Within PBEsol, LiGaF₄ in P4̄3m is found to have a ρ of 3.360 g/cm³, an average nearest-neighbor distance of 1.801 Å, a unit cell dimension a of 4.225 Å and a mean distance d_avg of the 4 nearest atoms from the Ga site of 1.786 Å.